{"formula": "Nb5Na3Rb2O15", "sg": "R3c", "xc": "r2SCAN+rVV10", "maximum energy harvesting figure of merit e31,f²/ε [GPa]": 114.5}